Calculated properties

- NiGeSbO6 [P-31c, #163]: r²SCAN+U largest spin moment within a sphere 1.77 μB, best other order less best altermagnet -107 meV per magnetic atom
- MoWFe2Sr4O12 [P-1, #2]: r²SCAN+U largest spin moment within a sphere 3.88 μB
- CrScC2 [P6_3/mmc, #194]: r2SCAN meta-GGA largest spin moment within a sphere 1.20 μB
- FeZnCs6O5 [Cm, #8]: r²SCAN+U+rVV10 largest spin moment within a sphere 3.23 μB
- VTi3S6 [R-3, #148]: r2SCAN meta-GGA largest spin moment within a sphere 1.99 μB
- TcCuCl6 [C2/m, #12]: r²SCAN+U+rVV10 largest spin moment within a sphere 1.97 μB
- SrMnSnBr6 [P-31c]: r²SCAN+U+rVV10 largest spin moment within a sphere 4.56 μB
- NiSeCl [Pmmn, #59]: r²SCAN+rVV10 largest spin moment within a sphere 0.52 μB
- C8H11FeO5 [P21/m]: r²SCAN+rVV10 largest spin moment within a sphere 3.92 μB, mean spin splitting in the top 1 eV of filled states 0.009 eV, mean spin splitting in the bottom 1 eV of empty states 0.001 eV
- RuMnY [Imma, #74]: r2SCAN meta-GGA largest spin moment within a sphere 3.58 μB, mean spin splitting in the top 1 eV of filled states 0.154 eV, mean spin splitting in the bottom 1 eV of empty states 0.23 eV, largest spin polarisation of a current 8 %, best other order less best altermagnet 59 meV per magnetic atom
- Mn8MoSc3 [P1, #1]: r2SCAN meta-GGA largest spin moment within a sphere 3.45 μB
- Fe2TeO6 [P42/mnm]: r²SCAN+U largest spin moment within a sphere 4.02 μB, best other order less best altermagnet -13 meV per magnetic atom; vs measured: ordered moment = 4.2 μB (tetragonal, for Fe, neutron diffraction)